Calculated properties

We ran r2SCAN ΔSCF on HSE06 geometries on an Al atom (bonded to 3 O at 1.74 to 1.81 Å and 1 Al at 2.69 Å; 1.5 Å from the defect's centre; 0.9 Å into the amorphous Al2O3 from the interface) at an O vacancy (charge 0; 1.9 Å into the amorphous Al2O3 from the interface) in a stack of bixbyite In<sub>2</sub>O<sub>3</sub>(001) capped with amorphous Al<sub>2</sub>O<sub>3</sub> (remark: atoms' shifts narrowly missed their lab check; one small model of the interface; the frozen core made Al's shifts 12% off in test molecules) and found that its core-level Al 2p binding-energy shift (relative to the same atom without the defect) is -0.94 eV.
When C on O's site next to Ga on Hf's site in HfZrO4 (space group Pc) (an ordered alloy, in its lowest form at each charge) is calculated with DFT (r2SCAN) (remark: not checked against measurements), the transition level above valence band (+1/-3) is 2.73 eV, the pressure coefficient of the transition level's height above the valence band (+1/-3) is 10 meV/GPa and the pressure coefficient of the transition level's depth below the conduction band (+1/-3) is 3 meV/GPa.
We ran rev-vdW-DF2//r2SCAN+rVV10 on the reaction N-H* + B(NMe2)3 → N-B(NMe2)2* + HNMe2 (first ligand exchange) on (0001) surface of β-Si<sub>3</sub>N<sub>4</sub> covered with NH<sub>2</sub> (6.0 nm⁻²) and NH (6.0 nm⁻²) (1.50 nm² cell) (remark: not checked against measurements) and found that its adsorption energy before reaction (negative if bound) is -0.70 eV, its reaction energy (from the separated reactants to the separated products) is 0.03 eV, its reaction energy (from the separated reactants to the adsorbed products, before desorption) is -0.29 eV and its desorption energy of the gaseous product is 0.32 eV.
When Ca on Ga's site next to S on N's site in wurtzite GaN (space group P63mc) (charge +1, spin 1/2, about Cs symmetry, nucleus: N with 3 Ga at 1.95 to 2.02 Å and 1 Ca at 2.22 Å, with the most spin) is calculated with DD-PBE0 on HSE06 geometries, the isotropic ¹⁴N hyperfine coupling a is 26.1 MHz, the axial ¹⁴N hyperfine coupling b (A∥ = a + 2b) is 34.0 MHz, the quadrupole coupling eQVzz/h of ¹⁴N is 3.38 MHz and the net spin on the atom (in its Voronoi cell) is 0.715 electrons.
We ran hybrid DFT (HSE06) on Cr on La's site in hexagonal La2O3 (space group P-3m1) (charge +1, spin 1, about C3v symmetry, nucleus: O with 1 Cr at 1.77 Å and 3 La at 2.62 to 2.69 Å, 1.77 Å from the atom with the most spin, mean of 3 alike) and found that its net p spin on the atom (in its PAW sphere) is -0.003 electrons.
When interstitial O in amorphous In-Zn oxide (In:Zn = 1:5) is calculated with DFT (r2SCAN) (remark: a learned potential made the glass; not checked against measurements, and a related check on crystals missed), the standard deviation over sites of the transition level above valence band (0/-2) is 0.18 eV.
We ran rev-vdW-DF2 on the reaction O2* → 2 O* on Si-terminated HfSi(210) (axes b < c < a) (remark: not checked against measurements) and found that its reaction energy (each species adsorbed separately) is -5.53 eV.
When monoclinic ZrO<sub>2</sub>:(N,Cl) (P21/c, N on 3.12% and Cl on 3.12% of anion sites) (stress-free, Zr32O60N2Cl2 cell) is calculated with r2SCAN+rVV10 (remark: not checked against measurements), the shortest edge of the pseudocubic cell is 5.165 Å, the middle edge of the pseudocubic cell is 5.276 Å and the longest edge of the pseudocubic cell is 5.287 Å.
When CHNH<sub>2</sub>_ads → CHNH_ads + H_ads on silicon-terminated Mo<sub>5</sub>Si<sub>3</sub>(110) is calculated with optB88-vdW//rev-vdW-DF2 (remark: not checked against measurements), the reaction energy (each species adsorbed separately) is -0.44 eV.
When the elementary step AlClI<sub>2</sub>* → AlClI* + I* on the Al/Cu-terminated η2-CuAl(001) surface, with cell axes ordered b < c < a is calculated with r2SCAN+rVV10//rev-vdW-DF2 (remark: this method puts whole depositions too far uphill), the reaction energy (each species adsorbed separately) is 0.04 eV.
We ran RPBE on r2SCAN geometries on substitutional germanium on an nickel site in a-Ni<sub>60</sub>Nb<sub>40</sub> (mean over sites) (remark: not checked against measurements; a learned potential made the glass; only 2 sites gave a value; sites were chosen for an easy hop of the host's atom) and found that its binding energy to a neighbouring Ni vacancy (positive if they attract) is 0.20 eV and its barrier to hop into a neighbouring Ni vacancy is 0.13 eV.
When gaseous SnMe(OH) (name: hydroxo(methyl)tin) is calculated with binary-encounter-Bethe (BEB) theory on G0W0 levels//ωB97X-D3(BJ) (remark: not checked against measurements), the total electron-impact ionization cross section at 70 eV is 9.77 Å², the total electron-impact ionization cross section at 100 eV is 9.33 Å², the total electron-impact ionization cross section at 200 eV is 7.22 Å², the total electron-impact ionization cross section at 500 eV is 4.17 Å² and the total electron-impact ionization cross section at 1000 eV is 2.51 Å².